Calculated properties

1. amorphous SiO2 with one OH group to six Si (modelled as Si36O75H6), reaction Si-OH + CH3OH → Si-OCH3 + H2O of one molecule with one Si-OH bond, at one 1.61 Å bond picked as typical, with the attacked Si bonded to 4 O, and the leaving O to 1 H and 1 Si at an angle of 122° to the bond, with the molecule beside it, before it reacts: r2SCAN+rVV10 (remark: the glass is a bond-switching model) Si–O distance for the scissile bond (attacked to departing atom) 1.61 Å, r(Si_attacked–O_molecule) 5.30 Å, O(molecule)–H(transferred) distance 0.97 Å, internuclear distance r from the migrating H to the leaving-group O 5.59 Å
2. non-crystalline HfSiO4, reaction Si-O + HBr → Si-Br + H-O of one molecule with one Si-O bond, after reaction at a typical 1.6 Å bond between the Si under attack (4 O neighbors) and the leaving O (2 Si neighbors, bond angle 131°): r2SCAN+rVV10 (remark: a learned potential made the glass; the molecule splits at another bond first; the attacked bond doesn't fully break) Si–O distance for the scissile bond (attacked to departing atom) 1.94 Å, r(Si_attacked–Br_molecule) 2.30 Å, Br(molecule)–H(transferred) distance 2.69 Å, internuclear distance r from the migrating H to the leaving-group O 0.98 Å
3. glassy SiO2 of low density, reaction Si-O + HCl → Si-Cl + H-O of one molecule with one Si-O bond, post-reaction structure for one scissile bond (1.62 Å, chosen for a low TS), attacked Si center bound to 4 O, leaving-group O to 2 Si at 129° to the scissile bond: r2SCAN+rVV10 (remark: the glass is a bond-switching model; the attacked bond doesn't fully break) Si–O distance for the scissile bond (attacked to departing atom) 1.85 Å, r(Si_attacked–Cl_molecule) 2.19 Å, Cl(molecule)–H(transferred) distance 2.12 Å, internuclear distance r from the migrating H to the leaving-group O 0.99 Å